First-principles data

gaseous VCl3(NMe2), name: trichloro(dimethylamido)vanadium / ωB97X-D3(BJ) / length of the shortest bond between central V and ligand Cl: 2.155 Å / longest V–Cl distance from the central atom to a ligand: 2.166 Å / V-N internuclear distance: 1.771 Å / narrowest Cl–V–Cl angle: 110 ° / largest angle subtended at V by two Cl atoms: 115 ° / smallest Cl–V–N bond angle: 105 °